Simulation summary

Compound	Symmetry	Theory	Calculated bandgap [eV]
orthorhombic LaCoS3	Pnma, No. 62	HSE06	0.8
monoclinic NaPaCl5	C2/c, No. 15	HSE06	3.3
monoclinic BaCaFeF7	P21/c, No. 14	HSE06	5.2
YBi2O4F	P4/mmm	r2SCAN	1.7
triclinic C11H12OS2	P-1, No. 2	HSE06	2.9
Fe2Cr3O12	P21/c	HSE06	3.2
orthorhombic AgGa4Se7	Pmn21, No. 31	r2SCAN+rVV10	0.0
orthorhombic Ti3Sn7O20	Cmmm, No. 65	HSE06	3.7
triclinic C9H12N4O	P-1, No. 2	HSE06	4.7
BaSrMgSbP	Cmc21	GW (G₀W₀@r2SCAN)	1.6
La3Pt4As4	Immm	r2SCAN	0.0
rhombohedral K2Mg3AcF12	R-3m, No. 166	r2SCAN	0.0